First-principles data

Compound, Space group, System, experiment, Functional, Remark, Formation energy from the elements [eV per atom]
Mo2Hf3C2N3, R3m, -, -, DFT-PBEsol, -, -1.00
Ga2V4GeC, P-3m1, -, -, SevenNet-l3i5 (machine-learned potential), -, -0.35
Cd6Se5Te, P-3m1, -, -, DFT-PBEsol, -, -0.43
Cu8Ca4SiGeAs6, I-42m, -, -, PET-OMAD-S (machine-learned potential), -, -0.51
Ba2LuRuO6, P4/mmm, -, -, DFT (r2SCAN), -, -2.64
Cu2CoLa6Ba3, P-31m, "P-31m ordered phase, 33% dissimilar pairs", -, r2SCAN+rVV10, -, 0.10
rutile tin(IV) oxide, P42/mnm, -, "formation enthalpy -138.8 kcal/mol, or -2.006 eV/atom (rutile)", MACE-MPA-0 (machine-learned potential), -, -1.82
AuBr3, P21/c, -, formation enthalpy -54.4 kJ/mol (298 K), HSE06+D3(BJ), doubtful: it includes the strain energy of another functional's geometry, -0.29
AlGa5P3As3, P3m1, -, -, DFT (LDA), doubtful: it includes the strain energy of another functional's geometry, -0.38
ScTaZn4, P63mc, -, -, DFT (r2SCAN), -, -0.14
VBaO3, Cmmm, -, -, DFT (r2SCAN), -, -2.94
YScO3, R-3, -, -, DFT-PBEsol, -, -3.59
beta-zinc molybdenum oxide, -, -, ZnMoO4 (P-1): formation enthalpy -1139.7 kJ/mol, MS-PBEl, doubtful: it includes the strain energy of another functional's geometry, -1.67
IrBaCs2O4, I-4m2, -, -, vdW-DF-C09, not the ground state; doubtful: it includes the strain energy of another functional's geometry, -1.77
Ge3S4Te2, C2/m, -, -, r2SCAN+D3(BJ), -, -0.16
Sc2Ni11AuIn2, I4/mmm, -, -, DFT-PBEsol, -, -0.27